DFT results

r²SCAN run on orthorhombic MnFeCo4Ge2 (space group Amm2, #38), spin-unpolarized finished: E_form = 0.3 eV/atom
r²SCAN run on tetragonal ScSF (space group P4/nmm, #129) finished: E_form = -3.0 eV/atom